r2SCAN meta-GGA predicts that an O atom (bonded to 3 Ga; to 4 Ga without the defect; 3.78 Å from the defect) at an O vacancy holding two H (charge 0; as two H on metals; the missing O was bonded to 3 Ga; nearest metals Ga at 1.8 Å, Ga at 1.8 Å, Ga at 2.5 Å, Ga at 3.1 Å and Ga at 3.5 Å) in amorphous Ga2O3 (remark: not checked against measurements; a learned potential made the glass; with the core hole its sign may differ) has an O 1s binding energy shift without final-state effects, relative to the O average in the defect-free film of -0.19 eV and a defect-induced initial-state shift in the O 1s binding energy of the same atom of 0.23 eV. HSE06 hybrid DFT gives As on Hf's site in monoclinic HfO2 (P21/c) (charge -2, spin 1/2, about C1 symmetry, nucleus: O with 3 Hf at 2.04 to 2.14 Å, 3.31 Å from the atom with the most spin) (remark: this charge is never the stable one) a p contribution to the site's PAW-sphere spin magnetisation of 0.013 electrons. r2SCAN+rVV10 gives Sb(OEt)3 adsorbed on α-cristobalite SiO2(101) with 4.9 single silanols per nm² (associative (non-dissociative) adsorption at 0.61 nm⁻²) a net Bader charge of the adsorbate of 0.10 e and a vacuum level shift ΔE_vac due to adsorption of -0.35 eV. harmonic transition-state theory on r2SCAN+rVV10//rev-vdW-DF2 predicts that CH3CHCHCH2* → CH2CHCHCH2* + H* on Ir(111) (remark: the same calculation in rev-vdW-DF2 missed its lab check on barriers) has a log10 of the forward rate constant in s⁻¹ at 200 °C of 7.8, a log10 of the forward rate constant in s⁻¹ at 300 °C of 8.6, a log10 of the forward rate constant in s⁻¹ at 400 °C of 9.2 and a lg(k_rev/s⁻¹) at 300 °C, site-normalised, unit coverages of 5.8. HSE06 on r2SCAN geometries gives an O atom (bonded to 1 In, 1 Ga and 2 Zn; 3.80 Å from the defect) at interstitial H (charge -1; as a hydroxyl; nearest metals Ga at 2.6 Å, Zn at 2.6 Å, Ga at 2.7 Å, Zn at 2.7 Å and In at 3.0 Å) in melt-quenched amorphous InGaZnO4 (quench rate 270 K/ps) (remark: such values missed their lab check; a learned potential made the glass; it may ionize in a larger cell; metals trap two of the electrons, and in HSE06 such forms are almost never as stable as charge +1; includes a lasting rearrangement of the glass) a C_Q(¹⁷O) of 3.89 MHz. DD-PBE0 on HSE06 geometries gives H_i–V_N in aluminum nitride (AlN) (charge +1, spin 1/2, about C1 symmetry, nucleus: Al with 1 H at 1.76 Å and 3 N at 1.84 to 1.88 Å, 3.37 Å from the atom with the most spin) (remark: this charge is never the stable one; the isotropic part lacks core polarization) an isotropic component of the aluminum-27 hyperfine interaction of 21.1 MHz and a b(²⁷Al) = (A∥ − A_iso)/2 of 2.51 MHz. r2SCAN+rVV10//rev-vdW-DF2 gives solid Fe(C5H4SiMe3)2 (C5H4SiMe3 has SMILES C[Si](C)(C)c1cc[cH-]c1) (molecular crystal, space group P21/c, 2 formula units per primitive cell) (remark: the same calculation in rev-vdW-DF2 missed its lab check on differences between like compounds) an electronic energy change on sublimation (no vibrational terms) of 118.7 kJ/mol and a sublimation enthalpy at 298 K from the static energy with a −2RT correction of 113.7 kJ/mol. r2SCAN+rVV10 predicts that W on Mo's site beside O on S's site in free-standing monolayer 2H-MoS2 (remark: a lower bound, as the guest's own compounds aren't counted; not checked against measurements) has a formation energy of the neutral defect in the Mo-rich limit, with W and O chemical potentials taken from bcc W and gaseous O2 of -2.59 eV and a formation energy of the neutral defect in the S-rich limit, with W and O chemical potentials taken from bcc W and gaseous O2 of -3.98 eV. r2SCAN-D4//ωB97X-D3(BJ) gives gaseous MoMe2 (name: dimethylmolybdenum) (remark: not checked against measurements; a ground state's spin is unsure) an adiabatic electron affinity EA_ad of 0.36 eV. r2SCAN+rVV10 predicts that the removal of one surface atom as PtO2(g) on initially unpassivated platinum (111) surface with oxygen adsorbed to an areal density of 22.5 atoms/nm² (surface area of 0.80 nm² per cell) (remark: not checked against measurements; a rebuilt layer, which a real surface needn't reach; an upper bound) has a ΔE_rem (minimum over sites found, any ligands supplied by the surface) of 5.79 eV. r2SCAN meta-GGA predicts that an O atom (bonded to 3 In; to 4 In without the defect; 2.74 Å from the defect) at interstitial H (charge -1; as a hydroxyl; nearest metals In at 2.4 Å, In at 2.5 Å, In at 2.6 Å, In at 2.9 Å and In at 3.1 Å) in a-InGaZnO (In:Ga:Zn = 10:1:1) (remark: such values missed their lab check; a learned potential made the glass; it may ionize in a larger cell; metals trap two of the electrons, and in HSE06 such forms are almost never as stable as charge +1) has a C_Q(¹⁷O) of -3.06 MHz and an EFG tensor asymmetry of 0.69. r2SCAN meta-GGA predicts that V_O with added N near the a-HfO2/a-In3GaZn2O8 interface (6.4 Å into the a-In3GaZn2O8 from interface 1) (remark: one site in one model; shallow levels aren't counted; includes a wider rearrangement of the stack) has a stable defect charge at EF − EV = 0, with EV that of a-In3GaZn2O8 of 3 e and a most stable charge state when EF lies at the CBM of a-In3GaZn2O8 of -1 e. optB88-vdW//rev-vdW-DF2 predicts that adsorbed Al(CH3CH(CH2)CH3)2Cl on the Al–Ir-terminated (110) surface of IrAl (remark: the same calculation in rev-vdW-DF2 missed its lab check on binding energies; an adsorbate has partly split) has a harmonic-oscillator adsorption free energy at 10 Pa, 200 °C of -0.86 eV, a harmonic-oscillator adsorption free energy at 10 Pa, 300 °C of -0.55 eV and a harmonic-oscillator adsorption free energy at 10 Pa, 400 °C of -0.25 eV. scalar-relativistic Hartree-Fock predicts that a free pair of neutral vanadium and antimony atoms (lowest state found, referenced to the free atoms) (remark: not checked against measurements) has a pair interaction energy at an interatomic distance of 2 Å of 3.874 eV, a pair interaction energy at an interatomic distance of 2.2 Å of 1.595 eV and a pair interaction energy at an interatomic distance of 2.4 Å of 0.313 eV. RPBE on r2SCAN+rVV10 geometries gives Au adatom on freestanding perfect graphene, biaxially stretched by 2% (remark: not checked against measurements) a trans-sheet penetration energy barrier measured from the as-landed position of 10.22 eV. HSE06-D3(BJ)//r2SCAN+rVV10 predicts that the etch step Cl2(g) → Cl (on 1 O) + Cl (on 1 Ti) (Cl2 breaking its Cl-Cl bond) on bare anatase TiO2(101) (1.16 nm² cell) (remark: not checked against measurements) has a binding energy of the reactant on the surface before reaction (negative if bound) of -0.47 eV and a ΔE_rxn (separated reactants → product) of -0.10 eV. optB88-vdW//rev-vdW-DF2 predicts that the reaction Ta(N(CH3)2)4N* + H* → Ta(N(CH3)2)3N* + HN(CH3)2* on N-terminated ε-TaN(10-11) (remark: this method puts whole depositions too far uphill) has an energy change of the surface reaction, each species adsorbed on its own of -0.94 eV. CCSD(T)//ωB97X-D3(BJ) predicts that the gas-phase ligand-exchange reaction PtCl2(CO)2 + Al(CH3)3 → Pt(CH3)Cl(CO)2 + Al(CH3)2Cl (remark: not checked against measurements) has a ΔH_rxn at 298 K of -114.8 kJ/mol. transition-state theory on rev-vdW-DF2//r2SCAN+rVV10 gives the reaction OH* + CF3C2H4SH → C3H4F3S* + H2O on a-Al2O3 (7.2 OH/nm²) (lateral cell area 1.11 nm², under 10 Pa of gas) (remark: this method missed its lab check on sticking probabilities; a lower path may exist; one patch of a glass that a learned potential made; the slab has a lower form) a log10 of the net turnover frequency in s⁻¹ at 150 °C, neglecting competing reactions of -3.7, a log10 of the net turnover frequency in s⁻¹ at 250 °C, neglecting competing reactions of -3.4, a log10 of the net turnover frequency in s⁻¹ at 350 °C, neglecting competing reactions of -3.1 and a log10 of the net turnover frequency in s⁻¹ at 450 °C, neglecting competing reactions of -2.9. r2SCAN+rVV10 predicts that one H2 molecule in amorphous SiO2 network averaging 1/6 OH group per Si atom (model stoichiometry Si36O75H6) (at one cell's bottleneck, in a ring of 9 Si and 9 O atoms, centred 1.98 Å from the nearest atom of the undisturbed glass, closest contact H to H 2.04 Å, at the transition state) (remark: the glass is a bond-switching model) has a harmonic vibrational frequency of the guest's highest mode with the glass atoms frozen of 4470 cm-1, a harmonic vibrational frequency of the guest's 2nd highest mode with the glass atoms frozen of 740 cm-1, a guest harm. vib. freq. (3rd highest, glass fixed) of 580 cm-1, an ω_harm of the guest (4th highest mode, fixed host) of 420 cm-1 and an ω_harm of the guest (5th highest mode, fixed host) of 340 cm-1. r2SCAN on r2SCAN+rVV10 geometries predicts that an O atom (in C6H15O3Si; bonded to C and Si, and to Si of the surface) of reacted Si(OEt)4 (split into C6H15O3Si (on Si) and C2H5O (on Si)) on pristine p(2×2)-reconstructed Si(100) with buckled dimers (coverage = 0.85/nm2) (remark: other products may be lower) has a Bader atomic charge q(O) in the electronic ground state of -1.47 e, a q_Bader(O) with the core hole (hole charge included) of -0.90 e and a Bader electron gain ΔN of the adsorbate in response to core ionization (overestimates the transferred charge) of 0.18. r2SCAN on HSE06 geometries gives the point defect Al_Zr in HZO (HfZrO4) (Pc, #7) (polar orthorhombic phase, Hf and Zr in alternate (001) planes, charge +1, spin 1, about C1 symmetry, nucleus: O with 1 Al at 1.93 Å, 2 Hf at 2.13 to 2.42 Å and 1 Zr at 2.32 Å, 2.7 Å from the atom with the most spin) (remark: a lower, rearranged state exists; in a test radical the isotropic part was over 25% off the all-electron value) a ¹⁷O isotropic hyperfine coupling constant of -3.34 MHz and a uniaxial hyperfine constant b of the oxygen-17 nucleus (A∥ = a + 2b) of -4.45 MHz. r2SCAN+rVV10//rev-vdW-DF2 gives SiHCl3/Mo(321) (remark: the same calculation in rev-vdW-DF2 missed its lab check; some starts fell apart, so it may be short-lived) an adsorption energy (negative values indicate binding) of -0.99 eV and an energy of formation from HCl(g), SiH4(g) and H2(g) of -3.53 eV. rev-vdW-DF2 gives one O adatom on the Se-terminated face of free-standing Janus MoSSe monolayer (2H phase) (remark: not checked against measurements) a binding energy of the free neutral atom to the sheet (positive if bound) of 2.81 eV.